First-principles data

gas-phase silylation Sc(acac)3 + SiH4 → Sc(SiH3)(acac)2 + Hacac, Hacac: acetylacetone (enol), acac: acetylacetonate by transition-state theory with Eckart tunneling on PW6B95-D3(BJ)//ωB97X-D3(BJ) (remark: not checked against measurements) -> log₁₀ of the rate coefficient in cm³ molecule⁻¹ s⁻¹ at 100 °C in the high-pressure limit -42.5, log₁₀ of the rate coefficient in cm³ molecule⁻¹ s⁻¹ at 200 °C in the high-pressure limit -36.4, log₁₀ of the rate coefficient in cm³ molecule⁻¹ s⁻¹ at 300 °C in the high-pressure limit -32.4, log₁₀ of the rate coefficient in cm³ molecule⁻¹ s⁻¹ at 400 °C in the high-pressure limit -29.6
MgO [Fm-3m], Na on Mg's site next to a vacancy of Mg, charge -1, spin 1, about C2v symmetry by r²SCAN on HSE06 geometries -> total magnesium spin population -0.03 electrons, total sodium spin population 0.00 electrons, total oxygen spin population 2.03 electrons
monoclinic Ga2O3, C_{O}-Ti_{Ga} pair, charge 0, spin 1/2, on the Ga site with 6 O at a mean 2.00 Å and the O site with 3 Ga at a mean 1.87 Å, about Cs symmetry, nucleus: Ti with 1 C at 1.91 Å and 5 O at 1.92 to 2.15 Å, part of the defect, 1.91 Å from the atom with the most spin by r²SCAN on HSE06 geometries (remark: not checked against measurements; this charge is never the stable one) -> e²qQ/h of ⁴⁷Ti -44.8 MHz
reaction MoO2(acac)2(g) + 6 SiH4(g) → Mo(s) + 2 CH2CCHCCH(g) + 6 SiO(g) + 15 H2(g), acac: acetylacetonate by CCSD(T) with measured sublimation enthalpies -> reaction enthalpy ΔH at T = 298 K 14.10 eV
2×2 Si(111) (adatoms plus rest atoms), clean, etch step PF3(g) → F (on 1 Si) + PF2 (on 1 Si), with the surface's Si-Si and Si-Si parted, and Si-Si formed (PF3 breaking its P-F bond), 1.54 nm^2 surface supercell by RPBE//r²SCAN+rVV10 (remark: not checked against measurements; a lower path may exist) -> forward activation barrier starting from the adsorbed reactant 0.95 eV, transition-state energy relative to the separated reactants 1.04 eV, Eb,rev 2.25 eV, overall barrier (largest rise from any state to a later one) 1.04 eV
Hf(CH3)2Cp adsorbed on Hf/N-terminated HfN(100) by RPBE//rev-vdW-DF2 (remark: the same calculation in rev-vdW-DF2 missed its lab check) -> formation energy E_f with respect to solid hafnium and gaseous CH4 and H2 6.53 eV
CH3O on the (111) face of rhodium precovered by N,N′-dimethylacetamidinate at 2.5 per nm², 1.57 nm² cell, Me-amd: N,N'-dimethylacetamidinate by r²SCAN+rVV10//rev-vdW-DF2 (remark: the same calculation in rev-vdW-DF2 missed its lab check on clean surfaces; the slab's lower magnetic state isn't used; the clean surface's cell may differ in width) -> E_ads − E_ads(clean surface), positive if weaker 0.09 eV
otherwise clean GaAs(110), reaction AsH2C(CH3)3(g) + Cl* → AsHC(CH3)3* + HCl(g) (exchange with a surface group; the molecule's H atom bonds to the surface group's Cl atom, and the rest of the molecule stays on the surface) at a surface Ga atom, a neighbouring As bears H, 1.35 nm² cell by ωB97M-V//r²SCAN+rVV10 (remark: not checked against measurements; no saddle was found) -> surface reaction barrier from the adsorbed reactant, E_act 1.92 eV
monoclinic ZrO2, Al_{Zr}-N_{O} pair, charge +1, spin 1/2, on the O site with 3 Zr at a mean 2.09 Å, about C1 symmetry, nucleus: Al with 4 O at 1.79 to 2.08 Å and 1 N at 1.93 Å, part of the defect, 1.93 Å from the atom with the most spin by r²SCAN on HSE06 geometries (remark: this charge is never the stable one; the isotropic part lacks core polarization) -> ²⁷Al isotropic hyperfine coupling constant -30.2 MHz, ²⁷Al dipolar hyperfine coupling b (A∥ = a_iso + 2b) 0.61 MHz
beta-Si3N4, substitutional vanadium impurity at the silicon site, charge -1, spin 1, about Cs symmetry, nucleus: Si with 4 N at 1.67 to 1.75 Å, 3.07 Å from the atom with the most spin, mean of 2 alike by DD-PBE0 on HSE06 geometries -> net spin within the atom's Voronoi cell 0.008 electrons
amorphous InGaZnO4 with 6.9 OH per nm², band of the Ga-O stretch of O bonded to Ga and Si (mixed with the Si-O stretch of O bonded to Ga and Si; 2 modes per cell) at the reacting site after the step O-H* + O-SiH2(NEt2)* → (O)2SiH2* + HNEt2 (earlier: SiH2(NEt2)2 binds at O-H and loses NEt2 as HNEt2), 1.2 nm² cell by DFT (PBEsol) (remark: one small patch, and a learned potential made the glass; the product may have lower forms) -> avg. bond length (stretching bonds) 1.801 Å
reaction Si2Cl6* → 2 SiCl3* on Si-terminated tetragonal MoSi2(112) precovered with 16.9 Si per nm², cell cross-section 1.24 nm^2 by RPBE//rev-vdW-DF2 (remark: the surface itself rearranges; the layer rearranges into a lower form than its reference; the layer has a lower arrangement that the search missed; counts from the reactant's rearranged layer; a lower path, on which other bonds change too, may exist; DFT didn't follow the whole path; the reactant is unbound in this method, so this means little) -> activation barrier relative to the adsorbed reactant 1.08 eV
clean (110) face of TiO2 in the rutile structure, C atom (in C2H5; bonded to 3 H and C) of the adsorbed product of the step ZnEt2 → ZnEt* + Et*, at a coverage of 0.87/nm² by r²SCAN+rVV10 (remark: the product may have lower forms) -> shortest C-H bond distance 1.09 Å, maximum bond distance r_max(C–H) 1.10 Å, interatomic distance between bonded C atoms 1.52 Å, vertical position with respect to the top non-H surface atom prior to adsorption 1.7 Å
ordered Hf0.5Zr0.5O2 [Pc], Mg_{Hf}-V_{O} pair, polar orthorhombic polymorph, (001) planes occupied alternately by hafnium and zirconium, net charge -1, electron spin 1/2, at the oxygen position averaging 2.11 Å from 2 Hf and 1 Zr, symmetry close to C1 by HSE06 hybrid DFT -> total hafnium spin population 0.19 electrons, total magnesium spin population 0.11 electrons, total oxygen spin population 0.36 electrons, total zirconium spin population 0.34 electrons
amorphous gallium-zinc oxide (1:5 Ga:Zn), Ga atom (with a share of the trapped electrons; neighbours O at 1.89, 1.92 and 1.94 Å; nearest metal Zn at 2.46 Å; 1.58 Å from the defect) at an O vacancy holding one H (charge -1; as H on metal; the missing O was bonded to 1 Ga and 3 Zn; nearest metals Ga at 1.6 Å, Zn at 1.7 Å, Zn at 2.1 Å, Zn at 2.2 Å and Zn at 3.0 Å) by r2SCAN meta-GGA (remark: not checked against measurements; a learned potential made the glass; it may ionize in a larger cell; metals trap two of the electrons, and in HSE06 such forms are almost never as stable as charge +1; without the cell's charged background, about 0.2 eV higher per unit of positive charge; with the core hole its sign may differ) -> initial-state Ga 1s core-level binding energy shift relative to the Ga average in the defect-free film -0.29 eV, initial-state chemical shift of the Ga 1s XPS binding energy from the same atom's defect-free value -0.37 eV
HfO2 over a SiO2 interlayer on Si(001) (model 2), Si atom (bonded to 1 F at 1.59 Å, 1 O at 1.63 Å and 2 Si at 2.32 to 2.33 Å; bonded to the added F; 0.6 Å into the Si from the Si/SiO2 interface at the channel's lower face) at a Si dangling bond (backed by two Si and one O) with added F (charge 0; at the Si/SiO2 interface at the channel's lower face) in a stack by r²SCAN ΔSCF on HSE06 geometries (remark: atoms' shifts narrowly missed their lab check; one small model of the interface; the frozen core made Si's shifts 12% too large in test molecules) -> Si 2p core-level shift relative to the same atom in the defect-free structure 0.82 eV
α-cristobalite SiO2(101) with a single-silanol density of 4.9 nm⁻², band of the C-C stretch of CH bonded to two C (mixed with the bend of CH bonded to two C; the highest in wavenumber of 4 such; 2 modes per cell) at the reacting site after the step O-H* + SiPh(OMe)3 → O-SiPh(OMe)2* + MeOH, supercell cross-section 1.6 nm² by r²SCAN+rVV10 (remark: the product may have lower forms) -> relative contribution of the named vibration to the band 72 %
clean (10-10)-oriented GaN surface, F atom (bonded to Mo, and to Ga of the surface; F-Mo 2.11 Å, F-surface Ga 2.04 Å; one of 2 alike) of intact adsorbed MoF6, at a coverage of 1.01/nm² by HSE06 ΔSCF on r²SCAN+rVV10 geometries (remark: its lab check passed, but had no case like this) -> F 1s BE (vs. E_vac of the adsorbate-free surface, one-point calibration to experiment) 689.55 eV
reaction Ir(EtCp)(chd)* → Ir(cyclo[CH2CHCHCHCHCH])(EtCp)* + H* on Ir(211) precovered with 1.6 (EtCp) per nm², 1.82 nm² cell, chd: 1,3-cyclohexadiene by r²SCAN+rVV10//rev-vdW-DF2 (remark: the same calculation in rev-vdW-DF2 missed its lab check on clean surfaces' barriers) -> ETS relative to the gas-phase reactant -3.41 eV
ferroelectric orthorhombic HfO2, Si_{Hf}-Si_{Hf} pair, charge +1, spin 1/2, about C1 symmetry, nucleus: Hf with 7 O at 2.03 to 2.29 Å, 3.71 Å from the atom with the most spin by PBEsol on HSE06 geometries (remark: a lower, rearranged state exists; the electron may be partly the host's own) -> net spin within the atom's Voronoi cell -0.002 electrons
4H-SiC [P63mc], Al on Si's site next to interstitial H, 4H polytype, charge 0, on the Si site with 4 C at 1.88 to 1.89 Å, atom: C with 1 H at 1.10 Å and 3 Si at 1.88 to 1.89 Å, 1.1 Å from the defect by HSE06 ΔSCF on r²SCAN geometries (remark: such values missed their lab check; it made C-H's shift too negative) -> carbon 1s core-electron binding energy minus its value at the same site in the defect-free lattice 0.63 eV, C 1s BE shift referenced to the mean over C sites in the pristine host 0.65 eV
intermediate of the gas-phase reaction Hf(N(CH3)2)3Cp + Si(NH2)4 → Hf(N(CH3)2)2(NH2)Cp + Si(NH2)3(N(CH3)2), singlet, with both the old and the new bonds; second reactant: a molecular model of an amino group; surface modeled: silicon nitride by PBE0-D3(BJ)//ωB97X-D3(BJ) (remark: not checked against measurements) -> enthalpy relative to the separated reactants at 298 K -34.9 kJ/mol
clean β2(2×4) reconstruction of InAs(001), reaction AsH2C(CH3)3(g) → AsHC(CH3)3* + H* (dissociative adsorption) at the two atoms of one dimer (bare As and bare As), dimer of the uppermost layer, lateral cell area of 2.96 nm² by r²SCAN+rVV10 -> d(As-As) of the new bond, product 2.44 Å, H–As distance for the bond formed in the reaction, in the product 1.51 Å
AlF3 (amorphous), ligand transfer F* + TiCl4 → Cl* + TiFCl3, which hands Cl to a top Al atom (originally bonded to 5 F), 1.39 nm^2 surface supercell by transition-state theory on HSE06-D3(BJ)//r²SCAN+rVV10 (remark: r2SCAN+rVV10 missed its lab check on barriers; a lower path may exist; one site of one small amorphous model; the barrier may be largely the molecule's release from another site; the products lie above the transition state) -> log10 of the rate of passing over the activation barrier in s⁻¹ per available site, gas reactant at 1 Torr, 150 °C 1.1, log10 of the rate of passing over the activation barrier in s⁻¹ per available site, gas reactant at 1 Torr, 250 °C 1.1, log10 of the rate of passing over the activation barrier in s⁻¹ per available site, gas reactant at 1 Torr, 350 °C 1.1, log10 of the rate coefficient in s⁻¹ for crossing the activation barrier from the adsorbed state, 150 °C 3.0, log10 of the rate coefficient in s⁻¹ for crossing the activation barrier from the adsorbed state, 250 °C 4.8, log10 of the rate coefficient in s⁻¹ for crossing the activation barrier from the adsorbed state, 350 °C 6.0
amorphous indium-zinc oxide (1:3 In:Zn), Zn atom (bonded to 5 O; 3.48 Å from the defect) at an O vacancy with one H 2.5 Å away (charge -1; as H on metal; the missing O was bonded to 1 In and 3 Zn; the metals nearest to the vacant site are Zn at 1.5 Å, Zn at 1.7 Å, In at 2.1 Å, Zn at 2.1 Å and Zn at 3.1 Å) by r2SCAN meta-GGA (remark: not checked against measurements; a learned potential made the glass; it may ionize in a larger cell; metals trap two of the electrons, and in HSE06 such forms are almost never as stable as charge +1; without the cell's charged background, about 0.2 eV higher per unit of positive charge; with the core hole its sign may differ) -> initial-state Zn 1s core-level binding energy shift relative to the Zn average in the defect-free film -0.38 eV, initial-state chemical shift of the Zn 1s XPS binding energy from the same atom's defect-free value -0.24 eV
*CH2OH → *CHOH + *H on NiAl(100) (Al-terminated) by rev-vdW-DF2 -> dTS(C-H), breaking bond 2.02 Å, TS imaginary mode frequency with a frozen slab (absolute value) 428 1/cm, net QTAIM charge on the adsorbate in the transition state -1.06 e, ZPE correction to Ea,fwd -0.17 eV
zinc blende AlN co-doped with 16.7% Ca and 16.7% Sn on the cation sites, fully relaxed Al32Ca8Sn8N48 supercell, one special quasi-random structure by r²SCAN+rVV10 -> volume per cation site 24.26 Å^3
amorphous indium-gallium oxide (1:2 In:Ga), Ga atom (bonded to 5 O; 3.36 Å from the defect) at interstitial H (charge -1; as H on metal; nearest metals Ga at 1.6 Å, Ga at 2.2 Å, Ga at 2.6 Å, In at 2.8 Å and Ga at 3.1 Å) by r2SCAN meta-GGA (remark: such values missed their lab check; a learned potential made the glass; usually not the lowest form at this charge) -> ⁷¹Ga QCC (C_Q) 20.8 MHz, quadrupolar asymmetry parameter ηQ 0.16
gas-phase dissociative ionization e⁻ + ScH(tBu)2 → ScH(tBu) + tBu⁺ + 2 e⁻ by B2GP-PLYP-D3(BJ)//ωB97X-D3(BJ) (remark: not checked against measurements) -> reaction threshold energy from thermochemistry at 0 K 9.37 eV
amorphous oxide with a metal composition of In:Ga:Zn = 2:1:3, O atom (of a hydroxyl; neighbours In at 2.20 Å (which has 5 O), Zn at 2.26 Å (5 O), In at 2.40 Å (6 O); H at 1.005 Å; 1.0 Å from the defect) at interstitial H (charge +1; as a hydroxyl; nearest metals In at 2.5 Å, In at 2.6 Å, Ga at 2.6 Å, Zn at 2.7 Å and In at 2.7 Å) by r²SCAN ΔSCF (remark: a learned potential made the glass; without the cell's charged background, about 0.2 eV higher per unit of positive charge) -> O 1s XPS binding energy shift vs. the mean over O atoms in the defect-free film 1.28 eV
reaction HCl* → Cl* + H* on Si-terminated PtSi(011) (axes b < a < c) precovered with 6.3 Cl per nm², cell cross-section 1.58 nm^2 by rev-vdW-DF2 (remark: this method missed its lab check on clean surfaces' barriers; the surface itself rearranges) -> activation barrier relative to the adsorbed reactant 0.69 eV, ETS relative to the gas-phase reactant 0.52 eV, difference in gas-referenced transition-state energy between the covered and clean surfaces (covered − clean) 0.63 eV
Si dangling bond (backed by three O) with added H near the interface of SiO2 on Si(001) under 1.5% biaxial tension, depth in a-SiO2 = 3.6 Å, relative to interface 2 by r2SCAN meta-GGA (remark: one site in one model; this method missed its lab check) -> Si–H interatomic distance, q = 0 1.467 Å, harmonic Si–H stretching wavenumber in charge state 0 2297 1/cm, anharmonic Si–H stretching frequency, charge state 0 2230 1/cm, harmonic Si-D stretch wavenumber at charge state 0 1653 1/cm, anharmonic Si-D LVM wavenumber, q = 0 1618 1/cm